Computed values

Within PBE0-D3(BJ)//ωB97X-D3(BJ), the appearance of Cl⁺ from gaseous BHFCl under electron impact (co-products: BHF + 2 e⁻) (remark: not checked against measurements) is found to have a thermochemical threshold at 0 K of 18.23 eV.

the gas-phase ion-pair formation e⁻ + 1-C6H12 → CH3CH2CHCH2CHCH2⁺ + H⁻ + e⁻ (parent molecule: 1-hexene) was studied in ωB97M-V//ωB97X-D3(BJ) (remark: not checked against measurements), where its thermochemical threshold at 0 K equals 10.06 eV.

Within PBE0-D3(BJ)//ωB97X-D3(BJ), Cl atom elimination from AsH2Cl upon gas-phase electron capture to leave the AsH2⁻ anion (remark: not checked against measurements) is found to have a thermochemical threshold at 0 K of 1.98 eV.

Within r2SCAN-D4//ωB97X-D3(BJ), the gas-phase dissociative ionization e⁻ + GeMe3(OMe) → GeMe3 + OCH3⁺ (rearranged) + 2 e⁻ (remark: not checked against measurements) is found to have a thermochemical threshold at 0 K of 11.19 eV.

the gas-phase ion-pair formation e⁻ + AlMe3(SMe2) → AlMe3⁻ + Me2S⁺ + e⁻ was studied in PBE0-D3(BJ)//ωB97X-D3(BJ) (remark: not checked against measurements), where its thermochemical threshold at 0 K equals 9.21 eV.

Within CCSD(T)//ωB97X-D3(BJ), the gas-phase dissociative ionization e⁻ + Sn(vinyl) → Sn⁺ + C2H3 + 2 e⁻ (remark: not checked against measurements) is found to have a thermochemical threshold at 0 K of 9.76 eV.

the gas-phase ion-pair formation e⁻ + GeH3(NHMe) → GeH2(NHMe)⁺ + H⁻ + e⁻ was studied in CCSD(T)//ωB97X-D3(BJ) (remark: not checked against measurements), where its thermochemical threshold at 0 K equals 9.26 eV.

Within r2SCAN-D4//ωB97X-D3(BJ), the gas-phase dissociative electron attachment e⁻ + Te(CF3)Cl → Te(CF3) + Cl⁻ (remark: not checked against measurements) is found to have a thermochemical threshold at 0 K of -0.99 eV.

the gas-phase dissociative electron attachment e⁻ + NbBr4 → NbBr3⁻ + Br was studied in r2SCAN-D4//ωB97X-D3(BJ) (remark: not checked against measurements), where its thermochemical threshold at 0 K equals 1.46 eV.

Within r2SCAN-D4//ωB97X-D3(BJ), C–S bond cleavage on electron attachment to gas-phase CS giving S⁻ and neutral C (remark: not checked against measurements) is found to have a thermochemical threshold at 0 K of 5.09 eV.

Within PBE0-D3(BJ)//ωB97X-D3(BJ), the gas-phase dissociative electron attachment e⁻ + SiH3(dmae) → SiH3⁻ + dmae (dmae: 2-dimethylaminoethoxo) (remark: not checked against measurements) is found to have a thermochemical threshold at 0 K of 3.07 eV.

Within r2SCAN-D4//ωB97X-D3(BJ), the gas-phase dissociative ionization e⁻ + HfEtCl2 → HfEtCl + Cl⁺ + 2 e⁻ (remark: not checked against measurements; the spin-orbit correction may lower a closed shell slightly too much) is found to have a thermochemical threshold at 0 K of 18.47 eV.

H⁻ formation from gaseous CHF2OCH3 by electron-induced ion-pair dissociation, leaving CHF2OCH2⁺ (parent molecule: difluoromethyl methyl ether) was studied in ωB97M-V//ωB97X-D3(BJ) (remark: not checked against measurements), where its thermochemical threshold at 0 K equals 11.16 eV.

the electron-induced ion-pair dissociation of gaseous Fe(CO)2 into CO⁺ and Fe(CO)⁻ was studied in PBE0-D3(BJ)//ωB97X-D3(BJ) (remark: not checked against measurements), where its thermochemical threshold at 0 K equals 14.58 eV.

Within B2GP-PLYP-D3(BJ)//ωB97X-D3(BJ), the gas-phase ion-pair formation e⁻ + AlEtCl → AlEt⁺ + Cl⁻ + e⁻ (remark: not checked against measurements) is found to have a thermochemical threshold at 0 K of 7.55 eV.

OH⁻ formation via Sn atom loss upon electron attachment to gas-phase Sn(OH) was studied in r2SCAN-D4//ωB97X-D3(BJ) (remark: not checked against measurements; an atom's spin-orbit lowering may be too small), where its thermochemical threshold at 0 K equals 2.11 eV.

electron-impact dissociative attachment of TiH2Cl2 gas forming TiHCl2 and H⁻ was studied in CCSD(T)//ωB97X-D3(BJ) (remark: not checked against measurements; some of this molecule's thresholds have a large triples correction), where its thermochemical threshold at 0 K equals 1.60 eV.

electron attachment to an isolated ZnCl(NSi2H6) molecule with dissociation into neutral ZnCl and the NSi2H6⁻ anion was studied in B2GP-PLYP-D3(BJ)//ωB97X-D3(BJ) (remark: not checked against measurements), where its thermochemical threshold at 0 K equals 1.01 eV.

Within B2GP-PLYP-D3(BJ)//ωB97X-D3(BJ), the gas-phase dissociative electron attachment e⁻ + AlMe2(SH) → AlMe(SH)⁻ + CH3 (remark: not checked against measurements) is found to have a thermochemical threshold at 0 K of 2.09 eV.

the gas-phase dissociative electron attachment e⁻ + MeN=CH2 → CH3NCH⁻ + H (parent molecule: N-methylmethanimine) was studied in PBE0-D3(BJ)//ωB97X-D3(BJ) (remark: not checked against measurements), where its thermochemical threshold at 0 K equals 3.57 eV.

Within CCSD(T)//ωB97X-D3(BJ), dissociative electron attachment to gas-phase Co(OH)2 producing Co(OH)⁻ and OH (remark: not checked against measurements) is found to have a thermochemical threshold at 0 K of 3.24 eV.

the gas-phase DI channel e⁻ + GeF2I2 → 2e⁻ + GeFI2⁺ + F was studied in PBE0-D3(BJ)//ωB97X-D3(BJ) (remark: not checked against measurements), where its thermochemical threshold at 0 K equals 12.87 eV.

Cl⁻ formation from gaseous WCl4(NH2) by electron-induced ion-pair dissociation, leaving WCl3(NH2)⁺ was studied in r2SCAN-D4//ωB97X-D3(BJ) (remark: not checked against measurements), where its thermochemical threshold at 0 K equals 7.15 eV.

the gas-phase dissociative ionization e⁻ + Nb(NH2) → Nb⁺ + NH2 + 2 e⁻ was studied in ωB97M-V//ωB97X-D3(BJ) (remark: not checked against measurements; an atom's spin-orbit lowering may be too small), where its thermochemical threshold at 0 K equals 10.42 eV.